Computed values

r2SCAN meta-GGA gives La2Al2B9 [I4/mmm] (element: Al) an average Al 2p3/2 screening shift of 0.05 eV.